Simulation summary

formula; space group; system; method; remark; result
tetragonal As1 Ba1 Br1 Mg1; P4/nmm; -2% (110) biaxial strain; PBEsol; -; "strain energy Es 5.391 meV per atom; direction-averaged in-plane stress σip (positive for tension) -1.581 GPa"
orthorhombic Be4 Cd1 S2 Se3; Imm2; uniaxial [010] strain of +3%; PET-OMat-S (machine-learned potential); -; "strain energy Es 5.341 meV per atom; σ_uniaxial (tensile > 0) 3.065 GPa"
trigonal Cd1 Mg2 O6 Zn3; P3m1; -1.6% (10-10) biaxial strain; PBEsol; -; "strain energy Es 4.948 meV per atom; direction-averaged in-plane stress σip (positive for tension) -5.016 GPa"
monoclinic Ba2CaWO6 (barium calcium tungsten oxide); C2/m; uniaxial [001] strain of +1%; r2SCAN; -; "strain energy Es 0.761 meV per atom; σ_uniaxial (tensile > 0) 1.634 GPa"
InAu2Sb; R-3m; +2.4% uniaxial strain along [1-100]; HSE06; doubtful; strain energy Es -0.705 meV per atom
rhombohedral SrZnO2 (strontium zincate); R-3m; +2% (10-10) biaxial strain; PBEsol+U; -; "strain energy Es 5.806 meV per atom; direction-averaged in-plane stress σip (positive for tension) 2.692 GPa"
cubic InTe (indium(II) telluride); Fm-3m; -1.2% (111) biaxial strain; MACE-MPA-0 (machine-learned potential); -; "strain energy Es 1.362 meV per atom; direction-averaged in-plane stress σip (positive for tension) -0.592 GPa"
half-Heusler TiPtGe; F-43m; -1% uniaxial strain along [001]; LDA; -; "strain energy Es 0.642 meV per atom; σ_uniaxial (tensile > 0) -1.199 GPa"
rhombohedral O12 Sc6 W1; R-3; strained +1.8% in shear between [1-100] and [0001]; r2SCAN; -; "strain energy Es 1.149 meV per atom; shearing stress (τ) 1.807 GPa"
AcZn2PN4; I-42m; +1.5% biaxial strain in the (100) plane; PET-MAD-S 1.6+D3(BJ) (machine-learned potential); -; "strain energy Es 3.881 meV per atom; direction-averaged in-plane stress σip (positive for tension) 3.297 GPa"
tetragonal platinous sulfide; -; -1.6% (110) biaxial strain; PBEsol; -; "strain energy Es 4.290 meV per atom; direction-averaged in-plane stress σip (positive for tension) -2.275 GPa"
orthorhombic zinc germanium dinitride; -; +2.25% (001) biaxial strain; PBEsol; -; "strain energy Es 13.46 meV per atom; direction-averaged in-plane stress σip (positive for tension) 8.152 GPa"
orthorhombic Al2 As1 O8 P1; Cmmm; strained +1.2% in shear between [001] and [100]; LDA; -; "strain energy Es 0.905 meV per atom; shearing stress (τ) 2.883 GPa"
monoclinic Al1 Cu1 S1 Te1; Cc; +2% (001) biaxial strain; PBEsol; -; "strain energy Es 4.087 meV per atom; direction-averaged in-plane stress σip (positive for tension) 1.463 GPa"
trigonal Hg1 Te3 Zn2; P3m1; strained +3.6% in shear between [1-100] and [11-20]; r2SCAN; -; "strain energy Es 2.747 meV per atom; shearing stress (τ) 0.794 GPa"
orthorhombic Ga2 In1 P3; Cmc2_1; +2.4% biaxial strain parallel to (100), zero out-of-plane strain; PBEsol; -; "strain energy Es 14.22 meV per atom; direction-averaged in-plane stress σip (positive for tension) 4.146 GPa"
tetragonal C2 Si1 Ti1; P-4m2; uniaxial [110] strain of -1%; PBEsol; -; "strain energy Es 0.278 meV per atom; σ_uniaxial (tensile > 0) -0.707 GPa"
tetragonal Cd2 Mg1 S2 Se1; I-4m2; +0.8% (001) biaxial strain; PBEsol; -; "strain energy Es 0.375 meV per atom; direction-averaged in-plane stress σip (positive for tension) 0.350 GPa"
Li2TaBiO6; R3; +1.5% biaxial strain in the (0001) plane; r2SCAN+rVV10; -; "strain energy Es 3.422 meV per atom; direction-averaged in-plane stress σip (positive for tension) 3.294 GPa"
CsRbHOCl; P1; -0.75% biaxial strain in the (001) plane; PBEsol; -; "strain energy Es 0.318 meV per atom; direction-averaged in-plane stress σip (positive for tension) -0.263 GPa"
SnTaNbO6; Cm; +1% biaxial strain in the (001) plane, other dimensions held; HSE06; -; "strain energy Es 2.163 meV per atom; direction-averaged in-plane stress σip (positive for tension) 2.265 GPa"
orthorhombic Al2 Te5; Cmc2_1; +2% biaxial strain parallel to (001), zero out-of-plane strain; r2SCAN+D3(BJ); -; "strain energy Es 4.753 meV per atom; direction-averaged in-plane stress σip (positive for tension) 1.095 GPa"
MgO; Fm-3m; +1% uniaxial strain along [111]; rigid-ion Morse (force field); -; "strain energy Es 0.778 meV per atom; σ_uniaxial (tensile > 0) 2.630 GPa"
In5Al2P4As3; R3m; +0.8% biaxial strain in the (0001) plane; PET-OMAD-S+D3(BJ) (machine-learned potential); -; "strain energy Es 1.214 meV per atom; direction-averaged in-plane stress σip (positive for tension) 1.030 GPa"
tetragonal Ga2 N1 P1; P4/mmm; -1.2% (001) biaxial strain; PET-OMAD-S (machine-learned potential); -; "strain energy Es 3.339 meV per atom; direction-averaged in-plane stress σip (positive for tension) -3.477 GPa"
cubic Ba4 O12 Pb1 Zr3; Im-3m; uniaxial [111] strain of -1.6%; SevenNet-l3i5 (machine-learned potential); -; "strain energy Es 2.412 meV per atom; σ_uniaxial (tensile > 0) -3.098 GPa"
zinc-blende gallium mononitride; -; uniaxial strain ∥ [111]: +2.25%, transverse dimensions constant; r2SCAN; -; "strain energy Es 7.010 meV per atom; σ_uniaxial (tensile > 0) 8.787 GPa"
orthorhombic Ge1 O4 Sn1; Pmmm; uniaxial [100] strain of +3%; MACE-MPA-0 (machine-learned potential); -; "strain energy Es 8.513 meV per atom; σ_uniaxial (tensile > 0) 8.007 GPa"
tetragonal SrAl2S4 (strontium thioaluminate); I422; +0.8% (110) biaxial strain; PBEsol; -; "strain energy Es 0.872 meV per atom; direction-averaged in-plane stress σip (positive for tension) 0.759 GPa"
rhombohedral Ga2 P1 Sb1; R3m; -2.4% (0001) biaxial strain; MACE-MPA-0 (machine-learned potential); -; "strain energy Es 10.63 meV per atom; direction-averaged in-plane stress σip (positive for tension) -2.863 GPa"
zinc-blende boron monophosphide; -; uniaxial [001] strain of -2.4%; BLYP; -; "strain energy Es 6.843 meV per atom; σ_uniaxial (tensile > 0) -7.420 GPa"
monoclinic Bi1 S1 Sb3 Te5; Pm; uniaxial [001] strain of +1.2%; rVV10; -; "strain energy Es 0.416 meV per atom; σ_uniaxial (tensile > 0) 0.329 GPa"